First-principles data

1. tetragonal TiAu2 (I4/mmm): MACE-MPA-0 (machine-learned potential) (remark: without LO-TO splitting) maximum zone-center phonon frequency (no LO-TO splitting) 201 cm-1
2. orthorhombic Mn5Pb (Cmmm): PET-OMat-S (machine-learned potential) (remark: without LO-TO splitting) maximum zone-center phonon frequency (no LO-TO splitting) 252 cm-1
3. orthorhombic K2Na4BiAs (Pmm2): DFT (PBEsol) (remark: without LO-TO splitting) maximum zone-center phonon frequency (no LO-TO splitting) 200 cm-1
4. cubic NaAg3ZrS4 (P-43m): HSE06 hybrid DFT (remark: without LO-TO splitting) maximum zone-center phonon frequency (no LO-TO splitting) 369 cm-1
5. trigonal In4Al2AsSb5 (P3m1), -1% equibiaxial strain in (0001): DFT (PBEsol) (remark: without LO-TO splitting) maximum zone-center phonon frequency (no LO-TO splitting) 315 cm-1
6. rhombohedral InGa6P7 (R3m), under biaxial strain of +2% in the (0001) plane, other dimensions fixed: DFT (PBEsol) (remark: without LO-TO splitting) maximum zone-center phonon frequency (no LO-TO splitting) 372 cm-1
7. cubic LiTiRhPb (F-43m): DFT (PBEsol) (remark: without LO-TO splitting) maximum zone-center phonon frequency (no LO-TO splitting) 388 cm-1
8. monoclinic NaNbOCl4 (C2): rVV10 (remark: without LO-TO splitting) maximum zone-center phonon frequency (no LO-TO splitting) 666 cm-1
9. trigonal KNaTeBr6 (P312): DFT (PBEsol) (remark: without LO-TO splitting) maximum zone-center phonon frequency (no LO-TO splitting) 198 cm-1
10. Hf2Sn (I4/mcm): DFT (PBEsol) (remark: without LO-TO splitting) maximum zone-center phonon frequency (no LO-TO splitting) 258 cm-1
11. trigonal RbLiCdF6 (P312): DFT (PBEsol) (remark: without LO-TO splitting) maximum zone-center phonon frequency (no LO-TO splitting) 439 cm-1
12. rock-salt MgSe (Fm-3m), at 1.5 GPa: DFT (PBEsol) (remark: without LO-TO splitting) maximum zone-center phonon frequency (no LO-TO splitting) 203 cm-1
13. YIn3O6 (R3): DFT (PBEsol) (remark: without LO-TO splitting) maximum zone-center phonon frequency (no LO-TO splitting) 584 cm-1
14. cubic PdZn3N (Pm-3m): SevenNet-l3i5 (machine-learned potential) (remark: without LO-TO splitting) maximum zone-center phonon frequency (no LO-TO splitting) 548 cm-1
15. fluorite-type PtSn2 (Fm-3m): optB88-vdW (remark: without LO-TO splitting) maximum zone-center phonon frequency (no LO-TO splitting) 128 cm-1
16. monoclinic ZnN6 (C2), -0.8% equibiaxial strain in (001): DFT (PBEsol) (remark: without LO-TO splitting) maximum zone-center phonon frequency (no LO-TO splitting) 2223 cm-1
17. hexagonal LuHfN (P-6m2): r2SCAN meta-GGA (remark: doubtful; without LO-TO splitting) maximum zone-center phonon frequency (no LO-TO splitting) 544 cm-1
18. monoclinic NiAs2 (C2/c): DFT-LDA (remark: without LO-TO splitting) maximum zone-center phonon frequency (no LO-TO splitting) 334 cm-1
19. cubic HfAu3S4 (P-43m): r2SCAN meta-GGA (remark: without LO-TO splitting) maximum zone-center phonon frequency (no LO-TO splitting) 340 cm-1
20. L12 TiPd3, uniaxial strain ε = +3% along [111]: DFT (PBEsol) (remark: without LO-TO splitting) maximum zone-center phonon frequency (no LO-TO splitting) 230 cm-1
21. YZr2N3 (I4/mmm), -1% biaxial strain in the (001) plane: r2SCAN meta-GGA (remark: without LO-TO splitting) maximum zone-center phonon frequency (no LO-TO splitting) 501 cm-1
22. SrPbF6 (R-3m): DFT (PBEsol) (remark: without LO-TO splitting) maximum zone-center phonon frequency (no LO-TO splitting) 533 cm-1
23. tetragonal LiZnPO4 (I-4): AM05 (remark: without LO-TO splitting) maximum zone-center phonon frequency (no LO-TO splitting) 990 cm-1
24. chalcopyrite BeSiAs2: r2SCAN meta-GGA (remark: without LO-TO splitting) maximum zone-center phonon frequency (no LO-TO splitting) 555 cm-1